Computed values

| compound | symmetry | system | method | remark | result |
|---|---|---|---|---|---|
| InGaZnO$_{4}$ (amorphous, quench rate = 270 K/ps) | - | O atom (bonded to 1 In and 2 Ga; 3.57 Å from the defect) at interstitial H (charge -1; as a hydroxyl; nearest metals Ga at 2.5 Å, Zn at 2.6 Å, Ga at 2.6 Å, In at 2.8 Å and Ga at 3.0 Å) | HSE06 on r2SCAN geometries | such values missed their lab check; a learned potential made the glass; metals trap two of the electrons, and in HSE06 such forms are almost never as stable as charge +1; includes a lasting rearrangement of the glass | electric quadrupole coupling constant C_Q of the O-17 nucleus 6.06 MHz |
| wurtzite aluminum nitride | P6$_{3}$mc, No. 186 | antimony dopant on an aluminum site (SbAl), 1E20 defects/cc, defect charge +2, free-carrier scattering off | HSE06 (partly with r2SCAN force constants) + T-matrix and Boltzmann transport | the same calculation in r2SCAN missed its lab check on dopants that give free carriers; the defect's scattering is probably a little low | average phonon-defect scattering rate at 2 THz 2.3 ns⁻¹; average phonon-defect scattering rate at 3 THz 23 ns⁻¹; average phonon-defect scattering rate at 4 THz 220 ns⁻¹; average phonon-defect scattering rate at 6 THz 140 ns⁻¹; average phonon-defect scattering rate at 8 THz 94 ns⁻¹; average phonon-defect scattering rate at 12 THz 90 ns⁻¹ |